Calculated properties

GaP, Ru incorporated on the Ga sublattice (RuGa), 1 in every 27 substituted | DD-r2SCANH | max. atomic spin moment m_s: 0.368 μ_B